Computed values

When decohesion at a (111) layer of interstitial lithium atoms in C in Fd-3m (4.56 Li atoms/nm² (1 per 4 primitive surface cells), charge-neutral supercell, cleaved between atomic layers 1.54 Å apart) is calculated with r2SCAN+rVV10 on r2SCAN geometries (remark: not checked against measurements), the change in the rigid work of separation per Li atom (from the pure crystal's) is -7.08 eV, the peak traction (in rigid separation, estimated at r2SCAN's peak opening) is 59.9 GPa and the relative change in the peak traction (from the pure crystal's, estimated at r2SCAN's peak opening) is -44.6 %.